crystal, case, functional, remark, "core-level O 1s binding energy (from the vacuum level of the adsorbate-free surface, calibrated to one measured line) [eV]", core-level O 1s binding-energy shift (relative to the substrate's own line) [eV], initial-state part of the O 1s shift (relative to the substrate's own line) [eV], final-state (screening) part of the O 1s shift (relative to the substrate's own line) [eV]
amorphous SiO2 with a surface OH density of 4.1 nm⁻², "surface O atom (bonded to Si, and to Si of the adsorbate; accepting an H bond from O; 1.2 Å below the adsorbate-free surface's top heavy atom) beside reacted SiH2 (inserted into a surface Si-O bond), adsorbate coverage of 0.69 per nm²", r2SCAN ΔSCF on r2SCAN+rVV10 geometries, "its lab check passed, but had no case like this; one small patch, and a learned potential made the glass; the surface is metastable, as it has a lower form; other products may be lower", 538.34, 0.13, 0.30, -0.17